MoW5 in Cmmm, orthorhombic, (010) surface plane, 4.5-Å-thick slab by rSCAN -> electron work function 4.7 eV